Calculated properties

According to HSE06, AuCuO$_{2}$ (10$\bar{1}$0) [P6$_{3}$/mmc] (7.7 Å film) has a calculated E$_{g}$ of 0.00 eV.
According to HSE06, the (110) surface of TaMn [Pm-3m] (6.4 Å film) has a calculated E$_{g}$ of 0.00 eV.
At the r²SCAN level, the (100) surface of CaFeO3 [Pnma] (5.3 Å film) (remark: doubtful) shows a calculated E$_{g}$ of 0.77 eV.
According to r²SCAN, Co$_{6}$TaSi$_{6}$ (10$\bar{1}$1) [P6/mmm] (3.6 Å film) has a calculated E$_{g}$ of 0.00 eV.
At the HSE06 level, the (11-20) surface of InAlAsSb [P3m1] (4.3 Å film) shows a calculated E$_{g}$ of 2.24 eV.
At the rVV10 level, ZnPtRhSc [F$\bar{4}$3m] shows a calculated E$_{g}$ of 0.00 eV.
At the r2SCAN+D3(BJ) level, SnHfSSe$_{3}$ [Pm] shows a calculated E$_{g}$ of 0.00 eV.
At the HISS level, Cu3Au-type Pd$_{3}$Mn (111) (6.7 Å film) shows a calculated E$_{g}$ of 0.00 eV.
At the PBEsol level, VScSb [Pnma] shows a calculated E$_{g}$ of 0.00 eV.
According to GAM, NbTaTi$_{2}$C$_{4}$ (110) [P4mm] (8.8 Å film) has a calculated E$_{g}$ of 0.00 eV.
At the r2SCAN+SOC level, BiFr$_{3}$ (110) [Fm$\bar{3}$m] (13.3 Å film) shows a calculated E$_{g}$ of 0.00 eV.
At the GW (G0W0@PBEsol) level, a (001) film of CsBH4 (about 14 Å thick (on the ordered crystal's own axes)) (remark: doubtful) shows a calculated E$_{g}$ of 8.56 eV.